{"formula": "xenotime terbium phosphate", "case": "N at the O position, in the growth that favours it most", "xc": "r2SCAN with HSE06 band edges", "defect formation enthalpy with the Fermi energy at midgap [eV]": 1.29}
{"formula": "Au2LaZn4", "sg": "P4_2/mnm", "xc": "DFT (r2SCAN)", "magnitude of the Au quadrupole coupling constant [MHz]": 278, "highest-frequency Au NQR line [MHz]": 140}
{"formula": "AuMg6Pt5", "sg": "Cmmm", "case": "197Au Mössbauer spectroscopy", "xc": "DFT (r2SCAN)", "electric quadrupole splitting at the gold nucleus [mm/s]": 2.10, "electric field gradient V_zz at Au [×10²¹ V/m²]": 19.8, "(V_xx − V_yy)/V_zz at the Au site": 0.05}
{"formula": "AuCoTa", "sg": "Cmcm", "xc": "DFT (r2SCAN)", "electric field gradient V_zz at Au [×10²¹ V/m²]": -15.5, "(V_xx − V_yy)/V_zz at the Au site": 0.21, "magnitude of the Au quadrupole coupling constant [MHz]": 205, "highest-frequency Au NQR line [MHz]": 103}
{"formula": "Ba3HfF10", "sg": "Cmcm", "case": "holes", "xc": "r2SCAN + spin-orbit coupling", "remark": "The holes are so heavy that they may hop rather than move in bands, which the calculation assumes", "maximum S²σ/τ at room temperature [×10¹⁰ W/(m K² s)]": 4.9, "maximum S²σ/τ at 600 K [×10¹⁰ W/(m K² s)]": 4.9, "maximum S²σ/τ at 900 K [×10¹⁰ W/(m K² s)]": 4.6}
{"formula": "Cu2MnSnTe2Se2", "sg": "C2", "xc": "r2SCAN+rVV10", "Sn rms displacement from equilibrium along a, ⟨u_a²⟩^(1/2), at 298 K [Å]": 0.107, "rms vibrational amplitude of Sn in the b direction at 298 K [Å]": 0.112, "rms displacement of Sn along c at 298 K [Å]": 0.112, "Te rms displacement from equilibrium along a, ⟨u_a²⟩^(1/2), at 298 K [Å]": 0.114, "rms vibrational amplitude of Te in the b direction at 298 K [Å]": 0.114, "rms displacement of Te along c at 298 K [Å]": 0.115}
{"formula": "a-In17Te83 (at.%)", "xc": "DFT (r2SCAN)", "static dielectric constant": 31.465}
{"formula": "Ba8PdAu2Zn", "sg": "P2/m", "xc": "DFT (r2SCAN)", "(V_xx − V_yy)/V_zz at the Pd site": 0.44, "electric field gradient V_zz at Au [×10²¹ V/m²]": 1.96, "(V_xx − V_yy)/V_zz at the Au site": 0.79}
{"formula": "AuKNpS3", "sg": "Cmcm", "xc": "r2SCAN+rVV10", "average QTAIM atomic volume of K [Å^3]": 20.7, "average QTAIM atomic volume of Au [Å^3]": 22.5, "average QTAIM atomic volume of Np [Å^3]": 18.7, "average QTAIM atomic volume of S [Å^3]": 27.8}
{"formula": "CaCoO(AsO4)", "sg": "P212121", "xc": "hybrid DFT (HSE06)", "calculated E_gap [eV]": 3.1}
{"formula": "SrPd3O4", "sg": "Pm-3n", "xc": "HSE06 + spin-orbit coupling", "relaxation-time-normalized electrical conductivity of the undoped crystal at room temperature [×10¹⁸ per Ω m s]": 0.014, "relaxation-time-normalized electrical conductivity of the undoped crystal at 600 K [×10¹⁸ per Ω m s]": 0.43, "relaxation-time-normalized electrical conductivity of the undoped crystal at 900 K [×10¹⁸ per Ω m s]": 1.8}
{"formula": "InO2Sn", "sg": "R-3m", "xc": "DFT (r2SCAN)", "visible light transmission (VLT) through a 10 nm film [%]": 64}
{"formula": "B2CaCo2N", "sg": "I4/mmm", "xc": "r2SCAN + spin-orbit coupling", "magnetocrystalline anisotropy constant [MJ/m³]": 0.13, "magnetic anisotropy energy (MAE) [meV per magnetic atom]": 0.025}
{"formula": "a-O45.45Hf18.18Si18.18N18.18", "case": "Ru at the Hf position", "xc": "hybrid DFT (HSE06)", "remark": "this method failed its lab check in oxides; a learned potential made the glass; the carrier often lies away from the defect", "standard deviation of the (+2/+1) trap level above E_V among sites [eV]": 0.41, "standard deviation of the (+2/0) trap level above E_V among sites [eV]": 0.20}
{"formula": "CdN3O6Tl", "sg": "R3", "xc": "DFT (r2SCAN)", "rms displacement of O along c at 298 K [Å]": 0.163, "u_rms,⊥c(O, 298 K) [Å]": 0.160}
{"formula": "AgInSSe", "sg": "Cc", "xc": "r2SCAN+rVV10", "Se rms displacement from equilibrium along a, ⟨u_a²⟩^(1/2), at 298 K [Å]": 0.135, "rms vibrational amplitude of Se in the b direction at 298 K [Å]": 0.132, "rms displacement of Se along c at 298 K [Å]": 0.157, "S rms displacement from equilibrium along a, ⟨u_a²⟩^(1/2), at 298 K [Å]": 0.136, "rms vibrational amplitude of S in the b direction at 298 K [Å]": 0.137, "rms displacement of S along c at 298 K [Å]": 0.126}
{"formula": "Sc6Co5Pt", "sg": "Cmmm", "xc": "r2SCAN + spin-orbit coupling", "magnetocrystalline anisotropy constant [MJ/m³]": 0.53, "magnetic anisotropy energy (MAE) [meV per magnetic atom]": 0.13}
{"formula": "BFe2La2Si2", "sg": "C2/m", "xc": "r2SCAN + spin-orbit coupling", "m_L(Fe) with the spin axis along [0.88 0 1] [μ_B]": 0.042, "m_L(Si) with the spin axis along [0.88 0 1] [μ_B]": 0.000, "m_L(Fe) with the spin axis along [−0.12 0 1] [μ_B]": 0.042, "m_L(Si) with the spin axis along [−0.12 0 1] [μ_B]": -0.002}
{"formula": "CaO3Sr2", "sg": "P-3m1", "case": "Fe at the Ca position, in the growth that favours it most", "xc": "r2SCAN with HSE06 band edges", "defect formation energy of the +3 charge state for E_F at the valence band edge [eV]": -2.40}
{"formula": "MnSbSe4", "sg": "P2/m", "xc": "r2SCAN + spin-orbit coupling", "m_L(Mn) with the spin axis along [0.61 0 1] [μ_B]": 0.025, "Mn orbital moment for magnetization along [2 0 −1] [μ_B]": 0.036}
{"formula": "Ca2Ru3O8", "sg": "C2/m", "xc": "DFT (r2SCAN)", "antiferromagnetic ordering temperature [K]": 64, "magnetic transition temperature from mean-field theory (MFT) [K]": 407, "Weiss constant θ [K]": -144, "energy span of the magnon dispersion [meV]": 85, "maximum magnon velocity v_max [km s⁻¹]": 12}
{"formula": "YCl", "sg": "R-3m", "xc": "r2SCAN+rVV10", "formation energy [eV atom⁻¹]": -1.8}
{"formula": "Cs6Au2ClF3", "sg": "C2/m", "case": "197Au Mössbauer spectrum", "xc": "r2SCAN+rVV10", "electric quadrupole splitting at the gold nucleus [mm/s]": 2.37, "electric field gradient V_zz at Au [×10²¹ V/m²]": 22.2, "(V_xx − V_yy)/V_zz at the Au site": 0.22}
{"formula": "a-Sb33Te67 (at.%)", "xc": "r2SCAN+rVV10", "remark": "a learned potential made the glass", "volumetric mass density [g/cc]": 5.863, "average bond length d_avg [Å]": 2.881}
{"formula": "S4Sn3Sr", "sg": "Pm", "xc": "r2SCAN+rVV10", "F_vib including zero-point energy at 200 K [meV/atom]": -1}
{"formula": "C3N3RuSr3", "sg": "P6_3/m", "xc": "DFT (r2SCAN)", "formation energy [eV atom⁻¹]": -0.7}
{"formula": "Cs2MgFe(CN)6 (cesium magnesium hexacyanoferrate(II))", "sg": "Fm-3m", "case": "electrons in the conduction band", "xc": "HSE06 + spin-orbit coupling", "S at carrier concentration 1e+18 cm⁻³ and T = 900 K [μV/K]": -803, "S at carrier concentration 1e+19 cm⁻³ and T = 900 K [μV/K]": -604, "S at carrier concentration 1e+20 cm⁻³ and T = 900 K [μV/K]": -407, "S at carrier concentration 1e+21 cm⁻³ and T = 900 K [μV/K]": -217}
{"formula": "Pmmn RuB2(110)/I4mm Pb2ZrTiO6(100) [perovskite (110)] stack", "xc": "r2SCAN+rVV10 with HSE06 band edges", "remark": "this method failed a lab check: a barrier's change between two metals on one substrate", "n-type Schottky barrier height [eV]": 0.73}
{"formula": "zincblende boron nitride", "case": "P at the N position, in the growth that favours it most", "xc": "r2SCAN with HSE06 band edges", "defect formation energy of the 0 charge state for E_F at the valence band edge [eV]": 5.50}
{"formula": "a-Sr0.7Hf0.3O1.3–InGaSb2 interface", "xc": "DFT (r2SCAN)", "remark": "a learned potential made the glass; this method failed its lab check", "density ρ of the insulating film [g/cc]": 5.565, "relative permittivity of the insulating film at optical frequencies": 3.302}
{"formula": "magnesium aluminate spinel", "sg": "Fd-3m", "case": "vanadium at the Mg position", "xc": "r2SCAN with HSE06 band edges", "ZPL position for electron capture by a center of charge +2 [eV]": 4.67, "Franck-Condon shift d_FC for capture of an electron by a center of charge +2 [eV]": 1.33, "average phonon energy ⟨ħω⟩ for electron trapping at a defect of charge +2 [meV]": 93, "HR factor S, lower limit (e⁻ capture, charge state +2)": 14.3, "classical activation energy for non-radiative electron capture by a centre of charge +2 [eV]": 2.11, "peak photon energy emitted if electron capture by the +2 charge state is radiative [eV]": 3.35}
{"formula": "BaHgSn", "sg": "P6_3/mmc", "xc": "DFT (r2SCAN)", "magnitude of the Hg quadrupole coupling constant [MHz]": 409, "highest-frequency Hg NQR line [MHz]": 205}